Simulation summary

When RuCpEt(CO)2 adsorbed on Co(0001), with a full layer of H in fcc hollows (non-dissociative adsorption, θ = 1.19 nm⁻²) is calculated with r²SCAN+rVV10, the closest-contact distance between adsorbate H and surface Co atoms not bonded to each other is 2.83 Å and the largest Ru-C bond length change upon adsorption is 0.022 Å.